Task: estimate the transition-state theory on r2SCAN+rVV10 result for the reaction N-H* + Ru(tmm)(CO)3 → N-Ru(CO)3(tmm·H)* (Ru(tmm)(CO)3 = tricarbonyl(trimethylenemethane)ruthenium) at a full inhibitor layer of butylamine (bound by BuNH2 → C4H11N*; 1.7 per nm²) on amorphous Si3N4 with surface densities of 4.3 NH2 and 4.3 NH per nm² (at a gas pressure of 10 Pa, in a 1.16 nm² simulation cell) (remark: not checked against measurements; a higher saddle may lie on the way; an unconfirmed saddle; its edge-sharing tetrahedra may be unusually reactive; one patch of a glass that a learned potential made; other bonds change too; the product can fall back, so it assumes a further step that takes 1 s; the slab has a lower form; with estimated vibrations).
Answer: log₁₀ of the net reaction rate per surface site (s⁻¹) at 150 °C, side reactions ignored -7.9, log₁₀ of the net reaction rate per surface site (s⁻¹) at 250 °C, side reactions ignored -6.7 and log₁₀ of the net reaction rate per surface site (s⁻¹) at 350 °C, side reactions ignored -6.7

Q: What does transition-state theory on r2SCAN+rVV10 give for the reaction [C4H9O3P]H* + HfCp(NMe2)3 → [C4H9O3P]Hf(C5H5)(NMe2)2* + HNMe2 (HfCp(NMe2)3 = (cyclopentadienyl)tris(dimethylamido)hafnium) at a full inhibitor layer of butylphosphonic acid (bound by BuPO3H2 → PC4H10O3* + ½ H2; 5.4 per nm²), less one molecule per cell, on Cu(111) (clean surface) (at a gas pressure of 10 Pa, in a 1.48 nm² simulation cell) (remark: not checked against measurements; from a constrained structure, not a true saddle; the reference layer relaxed to a lower form; the separated products may be too high; with estimated vibrations)?
A: The log₁₀ of the net reaction rate per surface site (s⁻¹) at 150 °C, side reactions ignored is -15.4, the log₁₀ of the net reaction rate per surface site (s⁻¹) at 250 °C, side reactions ignored is -13.0 and the log₁₀ of the net reaction rate per surface site (s⁻¹) at 350 °C, side reactions ignored is -11.3.

Task: estimate the transition-state theory on r2SCAN+rVV10 result for the reaction [C4H6O2]H* + RuO4 → [C4H6O2]ORuO2(OH)* at a full inhibitor layer of butanoic acid (bound by nPrCOOH + OH* → C4H7O2* + H2O; 0.7 per nm²) on methylated amorphous SiO2 (a model of SiOCH), with 2.8 Si-CH3 and 1.4 OH per nm² (1.45 nm² cell, gas at 10 Pa) (remark: not checked against measurements; one patch of a glass that a learned potential made; the product can fall back, so it assumes a further step that takes 1 s; the slab may have a lower form; with estimated vibrations).
Answer: log₁₀ of the net reaction rate per surface site (s⁻¹) at 150 °C, side reactions ignored -5.4, log₁₀ of the net reaction rate per surface site (s⁻¹) at 250 °C, side reactions ignored -4.4 and log₁₀ of the net reaction rate per surface site (s⁻¹) at 350 °C, side reactions ignored -5.4

Task: estimate the transition-state theory on r2SCAN+rVV10 result for the reaction CHO2* → H* + CO2 at a full inhibitor layer of HCOOH (bound by HCOOH → CHO2* + ½ H2; 7.4 per nm²) on W(110) (clean surface) (surface cell area 1.48 nm²) (remark: this method missed its lab check on layers' densities and losses; a higher saddle may lie on the way; the loss may only thin the layer).
Answer: log₁₀ of the net reaction rate per surface site (s⁻¹) at 150 °C, side reactions ignored -4.2, log₁₀ of the net reaction rate per surface site (s⁻¹) at 250 °C, side reactions ignored -0.4, log₁₀ of the net reaction rate per surface site (s⁻¹) at 350 °C, side reactions ignored 2.0 and log₁₀ of the net reaction rate per surface site (s⁻¹) at 450 °C, side reactions ignored 3.6

Q: What does transition-state theory on r2SCAN+rVV10 give for the reaction [C4H9S]* + HfCp(NMe2)3 → NMe2* + [C4H9S]Hf(C5H5)(NMe2)2 (HfCp(NMe2)3 = (cyclopentadienyl)tris(dimethylamido)hafnium) at a full inhibitor layer of butanethiol (bound by BuSH + OH* → C4H9S* + H2O; 3.3 per nm²) on amorphous HfO2 with 6.7×10¹⁴ OH/cm² (at a gas pressure of 10 Pa, in a 1.19 nm² simulation cell) (remark: not checked against measurements; from a constrained structure, not a true saddle; one patch of a glass that a learned potential made; with estimated vibrations)?
A: The log₁₀ of the net reaction rate per surface site (s⁻¹) at 150 °C, side reactions ignored is -11.0, the log₁₀ of the net reaction rate per surface site (s⁻¹) at 250 °C, side reactions ignored is -9.5 and the log₁₀ of the net reaction rate per surface site (s⁻¹) at 350 °C, side reactions ignored is -8.6.

Task: estimate the transition-state theory on optB88-vdW//r2SCAN+rVV10 result for the reaction Ru(tmm)(CO)3 → C7H5O3Ru* + H* (by C-H scission; Ru(tmm)(CO)3 = tricarbonyl(trimethylenemethane)ruthenium) at a full inhibitor layer of HCOOH (bound by HCOOH → CHO2* + ½ H2; 7.6 per nm²) on bare Ru(0001) (1.57 nm² cell, gas at 10 Pa) (remark: not checked against measurements; a higher saddle may lie on the way; an unconfirmed saddle; assumes that the H is carried off; the inhibitors move aside, over an unknown barrier; with estimated vibrations).
Answer: log₁₀ of the net reaction rate per surface site (s⁻¹) at 150 °C, side reactions ignored -30.8, log₁₀ of the net reaction rate per surface site (s⁻¹) at 250 °C, side reactions ignored -25.2 and log₁₀ of the net reaction rate per surface site (s⁻¹) at 350 °C, side reactions ignored -21.3

Q: What does transition-state theory on ωB97M-V//r2SCAN+rVV10 give for the reaction O-H* + Mo(MeCp)(CO)2(NO) → O-Mo(CO)2(NO)* + MeCpH (Mo(MeCp)(CO)2(NO) = dicarbonyl(methylcyclopentadienyl)(nitrosyl)molybdenum) at a full inhibitor layer of aniline (bound by aniline + OH* → C6H6N* + H2O; 4.5 per nm²), less one molecule per cell, on amorphous Al2O3 with 7.2×10¹⁴ OH/cm² (at a gas pressure of 10 Pa, in a 1.11 nm² simulation cell) (remark: not checked against measurements; from a constrained structure, not a true saddle; one patch of a glass that a learned potential made; the final products' energy is unknown; the slab has a lower form; with estimated vibrations)?
A: The log₁₀ of the net reaction rate per surface site (s⁻¹) at 150 °C, side reactions ignored is -50.0, the log₁₀ of the net reaction rate per surface site (s⁻¹) at 250 °C, side reactions ignored is -40.9 and the log₁₀ of the net reaction rate per surface site (s⁻¹) at 350 °C, side reactions ignored is -34.7.

Task: estimate the transition-state theory on rev-vdW-DF2//r2SCAN+rVV10 result for the reaction C6H6 → C6H5* + H* (by C-H scission, with the H going to the surface's N) on clean (100)-oriented TiN surface (at a gas pressure of 10 Pa, in a 1.16 nm² simulation cell) (remark: this method missed its lab check on sticking probabilities; its electronic state is in doubt; the product can fall back, so it assumes a further step that takes 1 s; with estimated vibrations).
Answer: log₁₀ of the net reaction rate per surface site (s⁻¹) at 150 °C, side reactions ignored -19.8, log₁₀ of the net reaction rate per surface site (s⁻¹) at 250 °C, side reactions ignored -18.2, log₁₀ of the net reaction rate per surface site (s⁻¹) at 350 °C, side reactions ignored -17.0 and log₁₀ of the net reaction rate per surface site (s⁻¹) at 450 °C, side reactions ignored -16.2

Q: What does transition-state theory on rev-vdW-DF2//r2SCAN+rVV10 give for the reaction Mo(NtBu)2(NMe2)2 → Mo(NtBu)2(NMe2)* + NMe2* (Mo(NtBu)2(NMe2)2 = bis(tert-butylimido)bis(dimethylamido)molybdenum) at a full inhibitor layer of butanethiol (bound by BuSH → C4H9S* + ½ H2; 5.9 per nm²) on bare Mo(110) (1.54 nm² cell, gas at 10 Pa) (remark: not checked against measurements; a surface atom is drawn up, over an unknown barrier; from a constrained structure, not a true saddle; its electronic state is in doubt; the final products' energy is unknown; the top may be a constrained point on the way into the layer; with estimated vibrations)?
A: The log₁₀ of the net reaction rate per surface site (s⁻¹) at 150 °C, side reactions ignored is -92.6, the log₁₀ of the net reaction rate per surface site (s⁻¹) at 250 °C, side reactions ignored is -76.1 and the log₁₀ of the net reaction rate per surface site (s⁻¹) at 350 °C, side reactions ignored is -64.9.

Q: What does transition-state theory on HSE06-D3(BJ)//r2SCAN+rVV10 give for the reaction O-H* + Ru(tmm)(CO)3 → O-Ru(CO)3(tmm·H)* (Ru(tmm)(CO)3 = tricarbonyl(trimethylenemethane)ruthenium) at a full inhibitor layer of 3-hexyne (bound by hexyne + H* → C6H11*; 2.8 per nm²), less one molecule per cell, on Cu2O(100) with bridging OH at an areal density of 5.6/nm², standing in for copper's native oxide (at a gas pressure of 10 Pa, in a 1.43 nm² simulation cell) (remark: not checked against measurements; the product can fall back, so it assumes a further step that takes 1 s; with estimated vibrations)?
A: The log₁₀ of the net reaction rate per surface site (s⁻¹) at 150 °C, side reactions ignored is -20.2, the log₁₀ of the net reaction rate per surface site (s⁻¹) at 250 °C, side reactions ignored is -19.0 and the log₁₀ of the net reaction rate per surface site (s⁻¹) at 350 °C, side reactions ignored is -18.2.